Computed values

The reaction Si-H + HBr → Si-Br + H2 of one molecule with one Si-H bond in amorphous hydrogenated silicon-rich nitride (SiN:H) with 13 atomic percent hydrogen (simulation cell Si52N56H16) (for one typical 1.48 Å Si–H bond, with the attacked Si bonded to 1 H, 2 N and 1 Si, and the leaving H to 1 Si) was studied in transition-state theory on r²SCAN+rVV10 (remark: not checked against measurements; the glass is a bond-switching model; other bonds change too; the highest of 3 saddles; the molecule is no longer intact at the start; rough, as the saddle's unstable mode wasn't resolved; a higher saddle may lie on the way; no tunnelling or back reaction), where its common logarithm of the preexponential factor A in s⁻¹ (T = 25 °C, zero-point contribution included) equals 13.5, its log10(k/s⁻¹) at 400 °C, with the molecule already next to the bond equals -1.3, its common logarithm of the preexponential factor A in s⁻¹ (T = 400 °C, zero-point contribution included) equals 13.2, its log10(k/s⁻¹) at 900 °C, with the molecule already next to the bond equals 4.9 and its common logarithm of the preexponential factor A in s⁻¹ (T = 900 °C, zero-point contribution included) equals 13.3. Within transition-state theory on r²SCAN+rVV10, the reaction Si-O + CH3OH → Si-OCH3 + H-O of one molecule with one Si-O bond in porous organosilicate glass (SiCOH) with a CH3:Si ratio of 2:3 (Si27C18O45H54 model) (single site chosen for a low-energy transition state: bond length 1.64 Å, Si under attack with 3 O and 1 C neighbors, departing O with 2 Si neighbors and a bond angle of 128°) (remark: not checked against measurements; the glass is a bond-switching model; no tunnelling or back reaction) is found to have a common logarithm of the preexponential factor A in s⁻¹ (T = 25 °C, zero-point contribution included) of 13.0, a log10(k/s⁻¹) at 400 °C, with the molecule already next to the bond of 2.7, a log₁₀ of the pseudo-first-order rate constant per bond in s⁻¹, in equilibrium with gas at 1 bar and 400 °C of -1.4, a common logarithm of the preexponential factor A in s⁻¹ (T = 400 °C, zero-point contribution included) of 12.3, a log10(k/s⁻¹) at 900 °C, with the molecule already next to the bond of 6.6 and a log₁₀ of the pseudo-first-order rate constant per bond in s⁻¹, in equilibrium with gas at 1 bar and 900 °C of 1.5. The reaction Ge-O + CH3OH → Ge-OCH3 + H-O of one molecule with one Ge-O bond in a-GeO2 (attack on the Ge of an GeO4 unit at one 1.75 Å bond chosen for a low saddle point, leaving O shared by 2 Ge with a bridging angle of 113°) was studied in transition-state theory on r²SCAN+rVV10 (remark: not checked against measurements; a learned potential made the glass; the attacked bond doesn't fully break; no tunnelling or back reaction), where its common logarithm of the preexponential factor A in s⁻¹ (T = 25 °C, zero-point contribution included) equals 15.0, its log10(k/s⁻¹) at 400 °C, with the molecule already next to the bond equals 9.8, its log₁₀ of the pseudo-first-order rate constant per bond in s⁻¹, in equilibrium with gas at 1 bar and 400 °C equals 6.9, its common logarithm of the preexponential factor A in s⁻¹ (T = 400 °C, zero-point contribution included) equals 13.9, its log10(k/s⁻¹) at 900 °C, with the molecule already next to the bond equals 11.2 and its log₁₀ of the pseudo-first-order rate constant per bond in s⁻¹, in equilibrium with gas at 1 bar and 900 °C equals 6.3. Within transition-state theory on r²SCAN+rVV10, the reaction Si-N + HCl → Si-Cl + H-N of one molecule with one Si-N bond in a-Hf2Si2O5N2 (cleavage of one typical 1.72 Å bond between the attacked Si (bonded to 2 O, 2 N) and N (bonded to 3 Si, at 109° and 128° to the cleaved bond)) (remark: not checked against measurements; a learned potential made the glass; other bonds change too; includes the molecule's move from another atom, where it may react more easily; the attacked bond doesn't fully break; no tunnelling or back reaction) is found to have a common logarithm of the preexponential factor A in s⁻¹ (T = 25 °C, zero-point contribution included) of 13.7, a common logarithm of the preexponential factor A in s⁻¹ (T = 400 °C, zero-point contribution included) of 13.1 and a common logarithm of the preexponential factor A in s⁻¹ (T = 900 °C, zero-point contribution included) of 13.0. The reaction Si-N + HCl → Si-Cl + H-N of one molecule with one Si-N bond in a-Si2N2O (for a single 1.87 Å bond selected for a low-lying final state, target Si attached to 1 O and 3 N, leaving N 3-fold coordinated by Si at 89° and 153° to the bond) was studied in transition-state theory on r²SCAN+rVV10 (remark: not checked against measurements; a learned potential made the glass; no tunnelling or back reaction), where its common logarithm of the preexponential factor A in s⁻¹ (T = 900 °C, zero-point contribution included) equals 12.9. The reaction Hf-O + H2 → Hf-H + H-O of one molecule with one Hf-O bond in a-La2Hf2O7 (at one 2.15 Å bond picked for a low transition state and for a low product, with the attacked Hf bonded to 6 O, and the leaving O to 2 Hf and 2 La at angles of 90°, 123° and 126° to the bond) was studied in transition-state theory on r²SCAN+rVV10 (remark: not checked against measurements; a learned potential made the glass; other bonds change too; no tunnelling or back reaction), where its common logarithm of the preexponential factor A in s⁻¹ (T = 25 °C, zero-point contribution included) equals 13.8, its common logarithm of the preexponential factor A in s⁻¹ (T = 400 °C, zero-point contribution included) equals 13.3 and its common logarithm of the preexponential factor A in s⁻¹ (T = 900 °C, zero-point contribution included) equals 13.1. The reaction Se-Se + CH3OH → Se-OCH3 + H-Se of one molecule with one Se-Se bond in a-GeSe2 (at one 2.31 Å bond picked for a low product, with the attacked Se bonded to 1 Se and 1 Ge, and the leaving Se to 1 Se and 1 Ge at an angle of 108° to the bond) was studied in transition-state theory on r²SCAN+rVV10 (remark: not checked against measurements; a learned potential made the glass; the highest of 2 saddles; no tunnelling or back reaction), where its common logarithm of the preexponential factor A in s⁻¹ (T = 25 °C, zero-point contribution included) equals 13.9, its log10(k/s⁻¹) at 400 °C, with the molecule already next to the bond equals -5.8, its log₁₀ of the pseudo-first-order rate constant per bond in s⁻¹, in equilibrium with gas at 1 bar and 400 °C equals -10.1, its common logarithm of the preexponential factor A in s⁻¹ (T = 400 °C, zero-point contribution included) equals 12.8, its log10(k/s⁻¹) at 900 °C, with the molecule already next to the bond equals 1.8 and its log₁₀ of the pseudo-first-order rate constant per bond in s⁻¹, in equilibrium with gas at 1 bar and 900 °C equals -3.7. The reaction C=C + NH3 → C(NH2)-CH of one molecule with one C=C bond in amorphous carbon hydrogenated to 36 at.% H (model composition C96H54) (at one 1.35 Å bond picked as typical, with the attacked C bonded to 3 C, and the double bond's other C to 1 H and 2 C at angles of 120° and 124° to the bond) was studied in transition-state theory on r²SCAN+rVV10 (remark: not checked against measurements; the glass is a bond-switching model; no tunnelling or back reaction), where its common logarithm of the preexponential factor A in s⁻¹ (T = 900 °C, zero-point contribution included) equals 9.5. Within transition-state theory on r²SCAN+rVV10, the reaction Si-CH3 + H2S → Si-SH + CH4 of one molecule with one Si-CH3 bond in organosilicate glass (SiCOH) with CH3/Si = 1/3 (Si30C10O55H30 model) (1.84 Å bond selected for a low-energy activated complex, first shell of 3 O and 1 C for the attacked Si, 3 H and 1 Si for the leaving C, Si–C–neighbor angles 111°, 111°, 111°) (remark: not checked against measurements; the glass is a bond-switching model; no tunnelling or back reaction) is found to have a common logarithm of the preexponential factor A in s⁻¹ (T = 900 °C, zero-point contribution included) of 11.6. The reaction Si-Si + CH3OH → Si-OCH3 + H-Si of one molecule with one Si-Si bond in amorphous Si40C44H60 (SiC:H, [H] = 42 at.%) (cleaving one typical 2.47 Å bond, attacked Si center with 3 C and 1 Si ligands, leaving Si with 3 C and 1 Si, angles to the bond at the leaving atom 101°, 110° and 119°) was studied in transition-state theory on r²SCAN+rVV10 (remark: not checked against measurements; the glass is a bond-switching model; no tunnelling or back reaction), where its common logarithm of the preexponential factor A in s⁻¹ (T = 25 °C, zero-point contribution included) equals 14.3, its log10(k/s⁻¹) at 400 °C, with the molecule already next to the bond equals 7.4, its log₁₀ of the pseudo-first-order rate constant per bond in s⁻¹, in equilibrium with gas at 1 bar and 400 °C equals -18.0, its common logarithm of the preexponential factor A in s⁻¹ (T = 400 °C, zero-point contribution included) equals 13.4, its log10(k/s⁻¹) at 900 °C, with the molecule already next to the bond equals 9.7 and its log₁₀ of the pseudo-first-order rate constant per bond in s⁻¹, in equilibrium with gas at 1 bar and 900 °C equals -8.9. The reaction Ge-Ge + NH3 → Ge-NH2 + H-Ge of one molecule with one Ge-Ge bond in amorphous GeSe (at one 2.5 Å bond picked for a low transition state, with the attacked Ge bonded to 4 Ge, and the leaving Ge to 3 Se and 1 Ge at angles of 92°, 93° and 148° to the bond) was studied in transition-state theory on r²SCAN+rVV10 (remark: not checked against measurements; a learned potential made the glass; a higher saddle may lie on the way; no tunnelling or back reaction), where its common logarithm of the preexponential factor A in s⁻¹ (T = 25 °C, zero-point contribution included) equals 15.5, its log10(k/s⁻¹) at 400 °C, with the molecule already next to the bond equals 7.5, its log₁₀ of the pseudo-first-order rate constant per bond in s⁻¹, in equilibrium with gas at 1 bar and 400 °C equals -4.9, its common logarithm of the preexponential factor A in s⁻¹ (T = 400 °C, zero-point contribution included) equals 14.1, its log10(k/s⁻¹) at 900 °C, with the molecule already next to the bond equals 10.0 and its log₁₀ of the pseudo-first-order rate constant per bond in s⁻¹, in equilibrium with gas at 1 bar and 900 °C equals -0.6. Within transition-state theory on r²SCAN+rVV10, the reaction Si-Si + H2S → Si-SH + H-Si of one molecule with one Si-Si bond in hydrogenated amorphous silicon, with 10% H (modelled as H12Si108) (at one 2.35 Å bond picked for a low transition state, with the attacked Si bonded to 4 Si, and the leaving Si to 4 Si at angles of 99°, 104° and 119° to the bond) (remark: not checked against measurements; a learned potential made the glass; the highest of 2 saddles; no tunnelling or back reaction) is found to have a common logarithm of the preexponential factor A in s⁻¹ (T = 25 °C, zero-point contribution included) of 14.5, a log10(k/s⁻¹) at 400 °C, with the molecule already next to the bond of 7.8, a common logarithm of the preexponential factor A in s⁻¹ (T = 400 °C, zero-point contribution included) of 13.5, a log10(k/s⁻¹) at 900 °C, with the molecule already next to the bond of 10.0 and a common logarithm of the preexponential factor A in s⁻¹ (T = 900 °C, zero-point contribution included) of 13.2. Within transition-state theory on r²SCAN+rVV10, the reaction Si-C + H2 → Si-H + H-C of one molecule with one Si-C bond in hydrogenated amorphous silicon carbonitride (SiCN:H) with 21% H (modelled as Si46N32C26H28) (at one 1.91 Å bond picked as typical, with the attacked Si bonded to 2 N and 2 C, and the leaving C to 1 H and 3 Si at angles of 97°, 112° and 127° to the bond) (remark: not checked against measurements; the glass is a bond-switching model; other bonds change too; no tunnelling or back reaction) is found to have a common logarithm of the preexponential factor A in s⁻¹ (T = 25 °C, zero-point contribution included) of 10.1, a common logarithm of the preexponential factor A in s⁻¹ (T = 400 °C, zero-point contribution included) of 10.1 and a common logarithm of the preexponential factor A in s⁻¹ (T = 900 °C, zero-point contribution included) of 10.0. Within transition-state theory on r²SCAN+rVV10, the reaction Si-O + NH3 → Si-NH2 + H-O of one molecule with one Si-O bond in a-TiSi2O6 (for cleavage of an individual 1.64 Å Si–O bond chosen for a low-lying transition state, target Si bearing 4 O, departing O shared by 1 Si and 1 Ti, bridging angle 140°) (remark: not checked against measurements; a learned potential made the glass; other bonds change too; includes the molecule's move from another atom, where it may react more easily; rough, as the saddle's unstable mode wasn't resolved; no tunnelling or back reaction) is found to have a common logarithm of the preexponential factor A in s⁻¹ (T = 25 °C, zero-point contribution included) of 11.9, a common logarithm of the preexponential factor A in s⁻¹ (T = 400 °C, zero-point contribution included) of 12.0 and a common logarithm of the preexponential factor A in s⁻¹ (T = 900 °C, zero-point contribution included) of 12.0. The reaction Si-C + HCl → Si-Cl + H-C of one molecule with one Si-C bond in amorphous SiOCN with 11 at.% H (Si40O40N18C10H14 model) (2.03 Å Si–C bond, the one site taken for a low TS, attacked Si neighbours 1 O, 1 N and 2 C, leaving C neighbours 4 Si, 99°, 115° and 116° to the bond) was studied in transition-state theory on r²SCAN+rVV10 (remark: not checked against measurements; the glass is a bond-switching model; the highest of 2 saddles; no tunnelling or back reaction), where its common logarithm of the preexponential factor A in s⁻¹ (T = 900 °C, zero-point contribution included) equals 12.3. The reaction Nb-O + H2S → Nb-SH + H-O of one molecule with one Nb-O bond in a-Nb2O5 (attack at the Nb of one NbO5 unit, 1.83 Å bond picked for low final-state energy, leaving O shared by 2 Nb with a bridging angle of 109°) was studied in transition-state theory on r²SCAN+rVV10 (remark: not checked against measurements; a learned potential made the glass; the attacked bond doesn't fully break; no tunnelling or back reaction), where its common logarithm of the preexponential factor A in s⁻¹ (T = 25 °C, zero-point contribution included) equals 14.2, its common logarithm of the preexponential factor A in s⁻¹ (T = 400 °C, zero-point contribution included) equals 13.5 and its common logarithm of the preexponential factor A in s⁻¹ (T = 900 °C, zero-point contribution included) equals 13.4.